Calculated properties

PBEsol predicts that TaNb3O8 (Cmmm) (+1% uniaxial strain along [001]) has an average volume per atom of 11.7 Å³ per atom. PBE predicts that ordered Sn0.375Si0.125Ge0.5 (P3m1, No. 156) ((11-20) biaxial strain, ε = -1.5%) (remark: without LO-TO splitting) has an ω_max(Γ) of 354 cm⁻¹. PBE+D3(BJ) predicts that ClMo (R-3m, No. 166) has an average volume per atom of 17.0 Å³ per atom. PBE gives zinc-blende SZn (+1% [110] uniaxial strain, lateral dimensions fixed) a strain energy of 0.619 meV/atom and a σ_uniaxial (tensile > 0) of 1.194 GPa. HSE06@PBE gives Cs2N2TeZn3 (P6/mmm, No. 191) a calculated minimum direct energy gap of 1.344 eV. PBE+U predicts that MnO3Y (P63cm, No. 185) has a ΔE_f of -3.07 eV atom⁻¹. PET-OMat-S+D3(BJ) (machine-learned potential) predicts that tetradymite-type Sb2SeTe2 ((0001) biaxial strain, ε_∥ = +1.6%, ε_⊥ = 0) has a lowest optical phonon frequency at Γ (imaginary shown as negative) of 41.63 cm⁻¹. PET-OMat-S (machine-learned potential) gives Zr6CN5 (P2/m) (+3.6% uniaxial strain along [100]) an average volume per atom of 12.5 Å³ per atom. LDA predicts that Co3Ru3TaTi (P4mm, No. 99) ((001) biaxial strain, ε = -3%) has a DOS within ~0.2 eV of E_F of 1.176 states/eV per atom. GFN1-xTB (tight binding) predicts that MoS6W2 (P3m1, No. 156) ((0001) biaxial strain, ε_∥ = +3%, ε_⊥ = 0) (remark: doubtful: it relaxed to a cell whose proportions differ from the given one's by over 8%; without LO-TO splitting) has an ω_max(Γ) of 426 cm⁻¹. MACE-MPA-0 (machine-learned potential) gives AuNi2Sn (Fm-3m, No. 225) an average volume per atom of 14.8 Å³ per atom. PBEsol predicts that a nanosheet of NbS8W3 (uniaxially strained by +2.4% along a shortest lattice vector) has an a of 3.271 Å, a b-axis lattice constant of 11.01 Å, an average nearest-neighbor distance of 2.399 Å, a thickness t measured between outermost atomic centres of 3.110 Å, a distance from niobium to the closest atom in its first coordination shell of 2.443 Å and a maximum distance from Nb to its first-shell neighbors of 2.461 Å. PBEsol predicts that ordered CoGe0.25Si0.75 (P21, No. 4) (at p = 5 GPa) has a DOS within ~0.4 eV of E_F of 0.374 states/eV per atom. PET-OMat-S (machine-learned potential) predicts that HgZn5S6 (P3m1) has an elastic stiffness constant C44 of 26.98 GPa, a Poisson's ratio from the Hill-averaged bulk and shear moduli of 0.300, a polycrystalline longitudinal elastic wave velocity v_l of 4.735 km/s, a S-wave velocity of the polycrystalline material of 2.529 km/s and a θ_D from elastic constants of 303.8 K. PBE predicts that Si5P6O25 (R-3) (+1.2% biaxial strain in the (0001) plane) has an average volume per atom of 12.7 Å³ per atom. PBE predicts that As2GaIn2P (Imm2, No. 44) ((100) biaxial strain, ε_∥ = +1.5%, ε_⊥ = 0) has a lowest optical phonon frequency at Γ (imaginary shown as negative) of 52.19 cm⁻¹.